Calculated properties

Within r2SCAN+rVV10, perovskite SrTiO3 with 4 Ca for Sr in 8 formula units (one quasi-random cell, (111) film at +2% biaxial strain, space group P1) (remark: not checked against measurements) is found to have an average Sr bond length of 2.703 Å, a minimum first-shell bond length R_min of Sr of 2.478 Å, an effective coordination number (ECoN) of Sr of 10.2, a maximum Sr displacement from the ideal position of 0.16 Å, an average Ca bond length of 2.527 Å and a minimum first-shell bond length R_min of Ca of 2.351 Å. perovskite SrHfO3 with 2 K for Sr and 1 O vacancy in 8 formula units (lowest arrangement found, stress-free, space group Pm) was studied in r2SCAN+rVV10 (remark: not checked against measurements), where its average Sr bond length equals 2.718 Å, its minimum first-shell bond length R_min of Sr equals 2.510 Å, its effective coordination number (ECoN) of Sr equals 8.9, its maximum Sr displacement from the ideal position equals 0.21 Å, its average K bond length equals 2.974 Å and its minimum first-shell bond length R_min of K equals 2.616 Å.